DFT results

We ran r²SCAN+rVV10 on a gain peak (mostly the antisymmetric deformation of CH3 bonded to C) in the infrared difference spectrum (after less before, reacting groups only, field normal to the surface, 20 cm-1 line width) of the step O-H* + Ru(EtCp)(dmpd) → O-Ru(EtCp)* + Hdmpd (dmpd = 2,4-dimethylpentadienyl) on hydroxylated monoclinic HfO2(-111), with 2.3 terminal OH and 2.3 bridging OH per nm² (1.3 nm² cell) (remark: not checked against measurements; the product may have lower forms) and found that its infrared intensity per cell of a single line as high as the gain peak is 4.1 km/mol. When cleavage fracture along a (100) sheet of B_i defects in molybdenum [Im$\bar{3}$m] (B areal density 2.52 nm⁻², i.e. 1 per 4 in-plane primitive cells, uncharged cell, interlayer spacing 1.58 Å at the cut) is calculated with r²SCAN+rVV10 on r²SCAN geometries (remark: not checked against measurements; r2SCAN probably overstates the clean faces' magnetism), the change in relaxed work of separation per B atom (bulk-to-surface segregation energy, negative if embrittling) is -2.85 eV, the relative change in relaxed work of separation with respect to the pure crystal is -15.4 % and the ideal work of separation to form two relaxed surfaces is 6.33 J m-2. We ran HSE06 on r²SCAN geometries on Fe on Ge's site at the perfect screw dislocation in Ge [Fd-3m] (Burgers vector 1/2⟨110⟩, line along ⟨110⟩, core structure: glide set, reconstructed with a double period, one defect per 16.1 Å of line) (remark: not checked against measurements; an electronic state is unsure) and found that its lowest-formation-energy charge state in the dislocation core, E$_{F}$ − E$_{V}$ = 48% of E$_{g}$ is -1 e, its ground-state charge of the defect in bulk material away from the dislocation, Fermi level 48% of the gap above the valence band edge is -1 e, its core-site defect level (0/-1) above bulk E$_{v}$ is 0.22 eV, its 0/-1 charge-state transition energy in the bulk crystal, away from the dislocation, referenced to the bulk valence band edge is 0.05 eV and its -1/-2 charge-state transition energy in the bulk crystal, away from the dislocation, referenced to the bulk valence band edge is 0.50 eV. We ran r²SCAN+rVV10 on one Zr atom on free-standing monolayer 1T-SnS2 with two S vacancies, one in each face and as close as they can be (where it lands) and found that its Bader charge of Zr is 1.68 e, its Hirshfeld magnetic moment of Zr is 0.00 Bohr magnetons, its total magnetization is 0.0 Bohr magnetons, its nearest-neighbor Zr–S distance is 2.39 angstrom and its nearest-neighbor Zr–Sn distance is 2.83 angstrom.